Computed values

TaV2Mn3 (P4/mmm, #123), neutral manganese vacancy defect (next to 6 Mn, 4 Ta and 4 V), 24-atom simulation cell; SG4; density of states N(E) averaged over approximately E_F ± 0.4 eV 0.569 states/eV per atom
Ti5V7 (P-3m1, #164), tantalum atom occupying a titanium lattice site (next to 6 V), substitution level 1/15; HSE; density of states N(E) averaged over approximately E_F ± 0.4 eV 1.401 states/eV per atom
La2RuIr3 (P63/mmc, #194), indium atom occupying an iridium lattice site, x_In = 5.56%; HSE; density of states N(E) averaged over approximately E_F ± 0.4 eV 0.457 states/eV per atom
La3Sb (Pm-3m, #221), germanium atom occupying an antimony lattice site, substitution level 1/8; r²SCAN; density of states N(E) averaged over approximately E_F ± 0.4 eV 1.126 states/eV per atom
TaO2 (I41/a, #88), scandium atom occupying a tantalum lattice site, substitution level 1/8; GGA-PBEsol; density of states N(E) averaged over approximately E_F ± 0.4 eV 0.281 states/eV per atom
Ta2W2SSe7 (P3m1, #156), neutral tungsten vacancy defect (next to 6 Se), 48-atom simulation cell; optB88-vdW; density of states N(E) averaged over approximately E_F ± 0.4 eV 0.512 states/eV per atom
Ca2Pt3CuGa4 (P-4m2), neutral Ga-on-Pt antisite (4-fold site), 30-atom cell; optB88-vdW; density of states N(E) averaged over approximately E_F ± 0.4 eV 0.453 states/eV per atom
ordered Hf0.25Zr0.75P (Pm-3m, #221), neutral phosphorus antisite on the hafnium site, 32-atom simulation cell; HSE; density of states N(E) averaged over approximately E_F ± 0.4 eV 0.371 states/eV per atom
SrCa2Pd2 (P4/mbm, #127), neutral palladium vacancy defect, 30-atom simulation cell; HLE17; density of states N(E) averaged over approximately E_F ± 0.4 eV 0.513 states/eV per atom
MgHfRh4Zn2 (P4/mmm, #123), neutral zinc vacancy defect (site 2 of 2), 32-atom simulation cell; GGA-PBEsol; density of states N(E) averaged over approximately E_F ± 0.4 eV 0.483 states/eV per atom
ordered Ir3In0.5Al0.5 (P4/mmm, #123), neutral iridium antisite on the aluminum site, 32-atom simulation cell; r²SCAN; density of states N(E) averaged over approximately E_F ± 0.4 eV 0.845 states/eV per atom
CaZn2GaAl (I-4m2, #119), indium atom occupying a zinc lattice site, substitution level 1/10; BEEF-vdW; density of states N(E) averaged over approximately E_F ± 0.4 eV 0.329 states/eV per atom